DFT results

## baddeleyite-type HfO2, Au on the Hf site (Au_Hf), charge +1, atom: Au with 6 O at 1.97 to 2.11 Å, part of the defect
r2SCAN ΔSCF results
remark: such values missed their lab check, which had only other elements; the frozen core may make Au's shifts too large; less sure, as charge may have moved towards the hole
Au 4f BE shift referenced to the gold-on-hafnium defect with charge -3: 4.89 eV
final-state relaxation contribution to the Au 4f BE shift (reference: Au on the Hf sublattice at charge -3): -1.25 eV